Nb6PtCu (space group Pm-3, no. 200) | GGA-PBEsol | bulk modulus: 205 GPa
strontium dialuminate (space group C2/c, no. 15), (111) surface | r²SCAN | surface energy: 1.28 J/m2
calcium bismuth tantalate (space group Cmc21, no. 36) | HSE | calculated least direct gap: 4.32 eV
BaPd2Bi2 (space group P21/m, no. 11) | r2SCAN+rVV10 (remark: another defect is cheaper) | energy of the cheapest swap of two unlike atoms: 1.74 eV